Within HSE06+D3, RuPtP₈F₂₄ [Cmm2] (remark: the magnetic order is undecided) is found to have a largest atom-resolved magnetic moment of 0.69 μ_B, a volume magnetization μ_0M of 0.04 T and a magnetic energy difference ΔE = E_other − E_FM (lowest-energy other order) of 0.0 meV per magnetic atom. U₅Ge₃ [I4/mcm] was studied in DFT-r2SCAN, where its largest atom-resolved magnetic moment equals 2.78 μ_B, its volume magnetization μ_0M equals 1.09 T, its unsigned degree of spin polarisation at E_F equals 69 % and its magnetic energy difference ΔE = E_other − E_FM (lowest-energy other order) equals 55 meV per magnetic atom. CoBaSi [P4/nmm] was studied in DFT-r2SCAN, where its largest atom-resolved magnetic moment equals 0.05 μ_B, its volume magnetization μ_0M equals 0.05 T and its unsigned degree of spin polarisation at E_F equals 44 %. Within DFT-r2SCAN, CrTb₈Te₁₃Cl [Cmc2₁] (remark: 4f moments left out; the magnetic order is undecided) is found to have a largest atom-resolved magnetic moment of 3.10 μ_B, a volume magnetization μ_0M of 0.05 T, an unsigned degree of spin polarisation at E_F of 20 % and a magnetic energy difference ΔE = E_other − E_FM (lowest-energy other order) of 0.0 meV per magnetic atom. IrCe₄O₉ [Fmmm] was studied in DFT-r2SCAN (remark: the magnetic order is undecided), where its largest atom-resolved magnetic moment equals 0.44 μ_B, its volume magnetization μ_0M equals 0.06 T, its unsigned degree of spin polarisation at E_F equals 100 % and its magnetic energy difference ΔE = E_other − E_FM (lowest-energy other order) equals 0.2 meV per magnetic atom. Within DFT-r2SCAN, Al₃La₂SrO₉ [P3̄m1] (remark: the magnetic order is undecided) is found to have a largest atom-resolved magnetic moment of 0.12 μ_B, a volume magnetization μ_0M of 0.07 T and an unsigned degree of spin polarisation at E_F of 61 %. IrNi₂Co₃ [Amm2] was studied in DFT-r2SCAN, where its largest atom-resolved magnetic moment equals 2.07 μ_B, its volume magnetization μ_0M equals 1.35 T, its unsigned degree of spin polarisation at E_F equals 60 % and its magnetic energy difference ΔE = E_other − E_FM (lowest-energy other order) equals 128 meV per magnetic atom. Within DFT-r2SCAN, AlCoFe₁₄ [Cmmm] is found to have a largest atom-resolved magnetic moment of 2.83 μ_B, a volume magnetization μ_0M of 2.37 T, an unsigned degree of spin polarisation at E_F of 37 % and a magnetic energy difference ΔE = E_other − E_FM (lowest-energy other order) of 95 meV per magnetic atom.